## GeTe5 [Cmcm]
rev-vdW-DF2 results
remark: doubtful
DOS near EF (about ±0.4 eV): 0.481 states/eV per atom